Calculated properties

a Si dangling bond (backed by two Si and one O) with added SH near the interface of SiO2 on Si0.75Ge0.25(001) strained to Si, 0.8 Å into the Si0.75Ge0.25 from interface 2 by HSE06 (remark: one site in one model; the site was built around H, so may be tight; a lower structure may be missing; not checked against measurements) -> passivation reaction energy (negative if exothermic) exchanging atoms with orthorhombic S8 and H2 molecules (Fermi level at mid-gap of Si0.75Ge0.25) -0.05 eV, reaction energy for defect + H2S → passivated defect + 1/2 H2 (negative if exothermic), Fermi level at midgap of Si0.75Ge0.25 0.38 eV
As dangling bond (backed by one Al, one Ga and one In) with added SH near the interface of Al2O3 on As-terminated In0.5Ga0.5As(001), In0.5Ga0.5As side of interface 2 with Al2O3 (lower In0.5Ga0.5As(001) face, As-terminated), distance 0.8 Å by HSE06 (remark: one site in one model; the defect moves or rebonds away from this site; the site was built around H, so may be tight; a lower structure may be missing; the passivant also bonds to other atoms; includes a wider rearrangement of the stack; a nearby site is lower; a lower state of another sort isn't counted; not checked against measurements) -> passivation reaction energy (negative if exothermic) exchanging atoms with orthorhombic S8 and H2 molecules (Fermi level at mid-gap of In0.5Ga0.5As) -0.28 eV, reaction energy for defect + H2S → passivated defect + 1/2 H2 (negative if exothermic), Fermi level at midgap of In0.5Ga0.5As 0.14 eV
Si dangling bond (backed by two Si and one Ge) with added SH near the interface of HfO2/SiO2 on Si0.75Ge0.25(001) strained to Si, 0.5 Å into the Si0.75Ge0.25 from interface 1, its upper (001) face against SiO2 by HISS (remark: one site in one model; the site was built around H, so may be tight; a lower structure may be missing; its depth differs with its charge; not checked against measurements) -> passivation reaction energy (negative if exothermic) exchanging atoms with orthorhombic S8 and H2 molecules (Fermi level at mid-gap of Si0.75Ge0.25) -2.00 eV, reaction energy for defect + H2S → passivated defect + 1/2 H2 (negative if exothermic), Fermi level at midgap of Si0.75Ge0.25 -1.50 eV